Calculated properties

## Li(100) (Im-3m)/Nb3Au(100) (Pm-3n) interface
r²SCAN+rVV10 results
work of separation: 2.23 J m-2
shortest interatomic distance across the interface: 2.56 Å
work function difference (Li minus Nb3Au): -1.48 eV

## CuAlTe2(001) (I-42d)/MnTe(10-10) (P63/mmc) interface
r²SCAN+rVV10 results
work of separation: 0.638 J m-2
shortest interatomic distance across the interface: 2.54 Å
interface dipole (ID): -0.127 eV

## Fm-3m Al(111) on R-3m Sb2Te3(0001)
r²SCAN+rVV10 results
remark: this method failed a lab check: work of separation
work of separation: 0.526 J m-2

## AlGaAs2(100) (P-4m2) [zincblende (110)]/Si(110) (Fd-3m) interface, fit 2
r²SCAN+rVV10 results
work of separation: 2.59 J m-2
shortest interatomic distance across the interface: 2.38 Å
interface dipole (ID): -0.447 eV

## Pm-3m YPt3(111) on R-3m Bi2Te3(0001)
r²SCAN+rVV10 results
remark: this method failed a lab check: work of separation
work of separation: 1.42 J m-2

## P-3m1 BaMg2As2(10-11) on C2/m SrBi2O4(100)
r²SCAN+rVV10 results
work of separation: 0.477 J m-2
shortest interatomic distance across the interface: 2.12 Å
interface dipole (ID): 0.782 eV

## C2/m CuAl(001) on P63/mmc SrAgP(10-10)
r²SCAN+rVV10 results
remark: this method failed a lab check: work of separation
work of separation: 1.67 J m-2

## Sb(0001) (R-3m)/Cd2GeAs4(100) (Pnma) interface
r²SCAN+rVV10 results
remark: this method failed a lab check: work of separation
work of separation: 0.479 J m-2

## P213 CoSi(100) on Im-3m V(100)
r²SCAN+rVV10 results
work of separation: 4.89 J m-2
shortest interatomic distance across the interface: 2.34 Å
work function difference (CoSi minus V): 0.806 eV

## NbN(100) (Fm-3m)/SrHCl(001) (P4/nmm) interface
r²SCAN+rVV10 results
remark: this method failed a lab check: work of separation
work of separation: 0.379 J m-2

## PaAs2(001) (P4/nmm)/Fe3Al(100) (Fm-3m) interface
r²SCAN+rVV10 results
work of separation: 3.50 J m-2
shortest interatomic distance across the interface: 2.44 Å
work function difference (PaAs2 minus Fe3Al): 0.592 eV

## Ir4Si5(100) (P21/m)/Ru(0001) (P63/mmc) interface, fit 2
r²SCAN+rVV10 results
work of separation: 3.80 J m-2
shortest interatomic distance across the interface: 2.31 Å
work function difference (Ir4Si5 minus Ru): -0.433 eV